the aqueous cleavage of the Si-Br bond of Si(SiH3)3-Br (a cluster model of silicon after a halogen's etch) by HO2⁻ (keeping its O-O bond), 3 further explicit waters, etchant at 1 mol/L, associative path / ωB97M-V/SMD//B3LYP-D4 (remark: this method missed its lab check; rough, as its top isn't a saddle) / zero-point part of the Gibbs energy barrier at 25 °C: 0.7 kJ/mol / thermal enthalpy part of the Gibbs energy barrier at 25 °C: 5.2 kJ/mol / entropic (-TΔS) part of the Gibbs energy barrier at 25 °C: 41.5 kJ/mol
hydroxylated α-Al2O3(0001), with 15.3 bridging OH per nm², reaction O-H* + AlH3(NMe3) → O-AlH2(NMe3)* + H2 (first ligand exchange), periodic cell with a 1.37 nm² cross section / transition-state theory on RPBE//r2SCAN+rVV10 (remark: r2SCAN+rVV10 missed its lab check on barriers; a higher saddle may lie on the way) / log10 of the rate constant of crossing the barrier in s⁻¹ (from the adsorbed state, 100 °C): 4.1 / log10 of the rate constant of crossing the barrier in s⁻¹ (from the adsorbed state, 200 °C): 5.9 / log10 of the rate constant of crossing the barrier in s⁻¹ (from the adsorbed state, 300 °C): 7.1 / log10 of the rate constant of crossing the barrier in s⁻¹ (from the adsorbed state, 400 °C): 7.9
gas-phase reaction ReF6 + CH3OH → Re(CH3O)F5 + HF / transition-state theory with Eckart tunneling on PBE0-D3(BJ)//ωB97X-D3(BJ) (remark: the same calculation in ωB97M-V missed its lab check on rates; strong spin-orbit coupling is left out) / log10 of the rate constant in cm³ molecule⁻¹ s⁻¹ (100 °C, high-pressure limit): -19.7 / log10 of the rate constant in cm³ molecule⁻¹ s⁻¹ (200 °C, high-pressure limit): -18.6 / log10 of the rate constant in cm³ molecule⁻¹ s⁻¹ (300 °C, high-pressure limit): -17.9 / log10 of the rate constant in cm³ molecule⁻¹ s⁻¹ (400 °C, high-pressure limit): -17.3
a-GaZnO (Ga:Zn = 5:1), O atom (bonded to 2 Ga and 1 Zn; 2.55 Å from the defect) at an O vacancy (charge 0; the missing O was bonded to 2 Ga and 1 Zn; nearest metals Ga at 1.2 Å, Ga at 1.6 Å, Zn at 2.5 Å, Ga at 3.1 Å and Ga at 3.3 Å) / LAK on r2SCAN geometries (remark: such values missed their lab check; a learned potential made the glass) / quadrupole coupling C_Q of ¹⁷O: 4.60 MHz
cubic C (Fd-3m), O at a substitutional site next to S at a substitutional site, ground-state configuration in each charge state / DD-r2SCAN / lowest principal value of the elastic dipole (positive if it expands the crystal) (charge +2, Fermi level at the valence band top): 20.1 eV / middle principal value of the elastic dipole (positive if it expands the crystal) (charge +2, Fermi level at the valence band top): 20.1 eV / highest principal value of the elastic dipole (positive if it expands the crystal) (charge +2, Fermi level at the valence band top): 49.5 eV
adsorbate-free Mo (110) facet, C atom (bonded to 2 H, C and P) of intact adsorbed BuPO3H2, adsorbate coverage of 0.65 per nm² / PBEsol ΔSCF on r2SCAN+rVV10 geometries (remark: its lab check passed, but had no case like this; a charge-transfer final state, so the main line may lie higher) / core-level C 1s binding energy (from the Fermi level, calibrated to one measured line): 286.06 eV
amorphous multicomponent oxide with In, Ga and Zn cations in a mole ratio of 2:1:3, In atom (with a share of the trapped electrons; neighbours O at 2.12, 2.18 and 2.23 Å; nearest metal In at 3.05 Å; 3.04 Å from the defect) at an O vacancy holding one H (charge -1; as H on metal; the missing O was bonded to 2 In and 2 Zn; nearest metals Zn at 1.8 Å, Zn at 1.9 Å, In at 2.4 Å, In at 3.1 Å and Zn at 3.5 Å) / HSE06 ΔSCF on r2SCAN geometries (remark: not checked against measurements; a learned potential made the glass; the structure isn't a minimum in HSE06; it may ionize in a larger cell; metals trap two of the electrons, and in HSE06 such forms are almost never as stable as charge +1; without the cell's charged background, about 0.2 eV higher per unit of positive charge) / core-level In 3d binding-energy shift (relative to its element's mean in the defect-free film): -0.47 eV
MgO, Zn substituting for Mg, charge +1, spin 1/2, about D2h symmetry, nucleus: Mg with 6 O at 2.07 to 2.13 Å, 2.13 Å from the atom with the most spin, mean of 4 alike / HSE06 / net spin on the atom (in its Voronoi cell): -0.003 electrons / net p spin on the atom (in its PAW sphere): -0.001 electrons
a-InGaO (In:Ga = 1:5), O atom (bonded to 2 In and 2 Ga; 3.32 Å from the defect) at an O vacancy holding one H (charge -1; as H on metal; the missing O was bonded to 1 In and 2 Ga; nearest metals Ga at 1.6 Å, In at 1.7 Å, Ga at 2.2 Å, Ga at 3.3 Å and In at 3.4 Å) / LAK on r2SCAN geometries (remark: such values missed their lab check; a learned potential made the glass; metals trap two of the electrons, and in HSE06 such forms are almost never as stable as charge +1; includes a lasting rearrangement of the glass) / quadrupole coupling C_Q of ¹⁷O: 2.34 MHz
the reaction IrCl(CO)3* + H* → Ir(CO)3* + HCl* on Si-terminated IrSi(011) (axes b < a < c) precovered with 10.2 H per nm², 1.57 nm² cell / harmonic transition-state theory on RPBE//rev-vdW-DF2 (remark: the layer rearranges into a higher form than its reference, and a lower one may exist; only an estimate, as no saddle converged; may be too fast, as any rise to the separated fragments isn't counted) / log10 of the forward rate constant in s⁻¹ (200 °C, per site at unit coverages): -0.8 / log10 of the forward rate constant in s⁻¹ (300 °C, per site at unit coverages): 1.7 / log10 of the forward rate constant in s⁻¹ (400 °C, per site at unit coverages): 3.4
adsorbed W(CO)6 on an unsupported WSe2 monolayer, intact molecule, surface coverage 0.66 nm^-2 / rev-vdW-DF2//r2SCAN+rVV10 (remark: not checked against measurements) / adsorption energy (negative if bound): -0.32 eV
gaseous Si(NH2)(OMe)2, name: amidodimethoxosilicon / binary-encounter-Bethe (BEB) theory on G0W0 levels//ωB97X-D3(BJ) (remark: this method missed its lab check) / peak total electron-impact ionization cross section: 15.5 Å²
an extra C atom in amorphous Ta36Si14N50, in one cell, at the most stable site, with nearby atoms Ta 2.03, Ta 2.21, Ta 2.25, Ta 2.39, Ta 2.58 Å away, without zero-point energy / RPBE on rescaled r2SCAN geometries (remark: not checked against measurements; a most stable site has a host atom moved to another place, and a lower one may have been missed; a learned potential made the glass) / solution energy at the most stable site (per atom, from diamond): -0.34 eV
missing Si atom close to the Al2O3/Si(001) heterointerface, Si side of interface 1 (upper Si(001) face adjoining Al2O3), depth 8.6 Å, site with 4 Si neighbors / HISS (remark: one site in one model; shallow levels aren't counted; a nearby site is lower; a lower state of another sort isn't counted; the defect moves or rebonds away from this site) / stable charge with the Fermi level at the VBM of Si: 1 e / stable charge with the Fermi level at the CBM of Si: -1 e
monoclinic HfO2 (P21/c), Zr on Hf's site next to interstitial H, charge 0, spin 1/2, about C1 symmetry, nucleus: Zr with 7 O at 2.14 to 2.25 Å and 1 H at 2.34 Å, part of the defect and with the most spin / r2SCAN on HSE06 geometries (remark: hardly checked against measurements for such a metal; this charge is never the stable one; the orbital term is left out, and may be large; the isotropic part lacks core polarization; in a test radical the isotropic part was over 25% off the all-electron value) / axial ⁹¹Zr hyperfine coupling b (A∥ = a + 2b): -11.8 MHz
antiferrodistortive O3SrTi, Mg substituting for Ti next to the H interstitial, charge -1, Cs symmetry, atom: the defect's Mg, with 6 O and 1 H as neighbours / r2SCAN (remark: the perfect host has unstable modes in r2SCAN) / single-atom (Einstein) wavenumber (stiffest axis, with all other atoms held): 430 cm-1 / single-atom (Einstein) wavenumber (middle axis, with all other atoms held): 383 cm-1 / single-atom (Einstein) wavenumber (softest axis, with all other atoms held): 380 cm-1
hexagonal MoP (P-6m2), Cd diffusion by exchange with a vacancy, Mo-site species + V_Mo pair, chemical-potential range cut off by elemental precipitation or spontaneous vacancies, stability against other compounds not imposed / PBEsol on r2SCAN geometries (remark: the same calculation in r2SCAN missed its lab check; a structure wasn't relaxed in its final electronic state; a saddle isn't fully relaxed; diffusion in real samples may be far faster) / activation energy of diffusion with equilibrium vacancies (Mo-rich): 6.21 eV / activation energy of diffusion with equilibrium vacancies (P-rich): 4.68 eV
the aqueous cleavage of the Si-C bond of Si(OH)3-C6H5 (a cluster model of a low-k film, as made or after a plasma) by HF, 3 further explicit waters, etchant at 1 mol/L, direct path with no adduct / LC-ωPBE-D3(BJ)/SMD//B3LYP-D4 (remark: this method missed its lab check; the change with temperature is unreliable) / log10 of the Eyring rate per bond in s⁻¹ (80 °C, 1 mol/L of etchant): -7.8
amorphous In-Ga-Zn oxide (In:Ga:Zn = 2:1:1), O atom (bonded to 2 In and 2 Zn; 3.86 Å from the defect) at interstitial H (charge +1; as a hydroxyl; nearest metals Zn at 2.5 Å, In at 2.6 Å, Zn at 2.7 Å, Ga at 2.9 Å and Zn at 2.9 Å) / HSE06 on r2SCAN geometries (remark: such values missed their lab check; a learned potential made the glass; includes a lasting rearrangement of the glass) / quadrupole coupling C_Q of ¹⁷O: 3.30 MHz
Ru/Si-terminated CsCl-type RuSi(110) precovered with 14.4 Si per nm², with SiH2I2 adsorbed, simulation cell of 0.97 nm² in the surface plane / rev-vdW-DF2 / net Bader charge on the adsorbate: 0.00 e / work function change on adsorption: -0.12 eV / highest harmonic wavenumber of the adsorbate: 2186 cm-1
Ge(111):H with one H per top Ge, etch step (*Ge)GeCl3 + Cl(g) → *Ge• + GeCl4(g) (Cl• breaking the last Ge-Ge back bond; once the site has reacted with 2 HCl), lateral cell area of 1.25 nm² / RPBE//r2SCAN+rVV10 (remark: not checked against measurements; without the halogen atom's spin-orbit coupling) / adsorption energy before reaction (negative if bound): -0.27 eV
rhombohedral AlLaO3 (R-3c), La vacancy, total magnetic moment 3 μB for q = 0 and 2 μB for q = -1 / HSE06 (remark: the spin is unsure; such values missed their lab check) / effective phonon energy (charge 0, along the 0/-1 configuration coordinate): 26 meV / relaxation energy (charge -1, from the geometry of charge 0): 1.17 eV / Huang Rhys factor (charge -1, from the geometry of charge 0): 32 / effective phonon energy (charge -1, along the 0/-1 configuration coordinate): 30 meV
additional He atom in a-Ti35Si22N43, averaged over structural models, excluding tunneling / r2SCAN + harmonic transition-state theory (remark: not checked against measurements; the glass itself settled at a site, which makes this unsure; a most stable site has a host atom moved to another place, and a lower one may have been missed; for H in metallic glasses such barriers are mostly above the measured ones; leaves out a cell whose lowest site has an imaginary mode; a learned potential made the glass; may be off by several orders of magnitude) / log10 of the diffusivity in m²/s (25 °C): -45.5 / log10 of the diffusivity in m²/s (100 °C): -37.7 / log10 of the diffusivity in m²/s (400 °C): -23.9
Zr(Hf) substitutional point defect at the 180° domain wall with (110) wall plane in FE orthorhombic Pca2_1 HfO2, reversed tetragonal distortion with in-register polar layers, q = 0, site (0, 0, 0) of the nonpolar parent cell, 73 Å² of wall per defect / r2SCAN+rVV10 / shortest bond of Zr (at its best place at the wall): 2.05 Å / Bader charge of Zr (at its best place at the wall): 2.70 e / shortest bond of Zr (in its preferred domain): 2.03 Å / Bader charge of Zr (in its preferred domain): 2.69 e
tetragonal MgSe2Zn (P-4m2), Ti substituting for Zn, ordered alloy / DD-RSH-CAM (remark: this method missed its lab check on levels) / emission width at 300 K (hole capture at charge 0): 0.38 eV
the aqueous oxidation of the Ge-Ge bond of Ge(OH)3-GeH3 (a cluster model of germanium) by H2O2 with HCl, 3 further explicit waters, etchant at 1 mol/L, its parts already together, multistep oxidation / r2SCAN-D4/SMD//B3LYP-D4 (remark: this method missed its lab check; a lower path may exist; ωB97M-V's barriers for Ge and SiGe are far above those from measured etch rates) / Gibbs energy barrier at 25 °C (largest rise from the reactants or any minimum reached first): 78.3 kJ/mol / log10 of the Eyring rate per bond in s⁻¹ (25 °C, 1 mol/L of preassociated etchant): -0.9
oxygen vacancy near the a-Al2O3/a-SiO2 interface, at a depth of 1.2 Å in amorphous Al2O3 from interface 1 / TASK (remark: one site in one model; includes a wider rearrangement of the stack; an unsure charge correction; a lower structure may be missing; the same calculation in HSE06 missed its lab check) / transition level above valence band of amorphous Al2O3 (+2/0): 3.79 eV
bixbyite In2O3 (Ia-3), Cr substituting for In, In site with C2 symmetry, neutral charge state, 3 unpaired electrons, defect concentration 1×10²⁰ cm⁻³ / PBEsol (partly with r2SCAN force constants) + T-matrix and Boltzmann transport (remark: the same calculation in r2SCAN missed its lab check; leaves out scattering by the defect's spin or reorientation; sensitive to a small gap between the defect's levels) / lattice thermal conductivity at 300 K (free paths limited by boundaries to 20 nm): 3.46 W/(m K) / lattice thermal conductivity at 300 K (free paths limited by boundaries to 100 nm): 5.78 W/(m K) / lattice thermal conductivity at 300 K (free paths limited by boundaries to 1000 nm): 9.75 W/(m K)
CoSi2 (Fm-3m), cleavage through a sheet of Ta on Co sites in the (111) plane, fluorite-type structure, 2.05 Ta per nm² or 1 per 4 primitive cells of the plane, neutral cell, cut between atomic planes 1.53 Å apart, with Si outermost on both sides / r2SCAN (remark: not checked against measurements) / change in the relaxed work of separation per Ta atom (its segregation energy from the crystal to the new surface, negative if it embrittles): -1.17 eV / relative change in the relaxed work of separation (from the pure crystal's): -11.5 % / relaxed work of separation (both faces together): 2.97 J/m²
Zn_Hf point defect close to the interface of amorphous HfO2 on amorphous In3GaZn2O8, 2.5 Å deep in the a-HfO2 layer measured from interface 2, bonded to 7 O / r2SCAN (remark: one site in one model; includes a wider rearrangement of the stack; involves a charge at which the stack's own anions bond to each other; the same calculation in HSE06 missed its lab check) / effective correlation energy U (charge -1): -0.54 eV
amorphous InGaZnO4 with 6.9 OH/nm², band of the skeletal bend at Al bonded to four O (the lower in wavenumber of 2 such; 4 modes per cell) at the reacting site after the step O-AlMe(OiPr)* + H2O → O-Al(OH)(OiPr)* + CH4 (earlier: AlMe2(OiPr) monomer binds at O-H and loses Me as CH4), lateral cell size 1.2 nm² / r2SCAN+rVV10 (remark: one small patch, and a learned potential made the glass; the product may have lower forms) / share of the named motion in the band: 28 %
Se-decorated O vacancy near the interface of amorphous SiO2 on amorphous InGaZnO4, at a depth of 1.3 Å in amorphous InGaZnO4 from interface 1 / HISS (remark: one site in one model; a metastable level in HSE06; the glass itself may hold the carrier; the passivant doesn't stay bonded at the defect; includes a wider rearrangement of the stack; an unsure charge correction; the same calculation in HSE06 missed its lab check) / transition level above valence band of amorphous InGaZnO4 (+6/+5): 2.71 eV / transition level above valence band of amorphous InGaZnO4 (+5/+4): 0.91 eV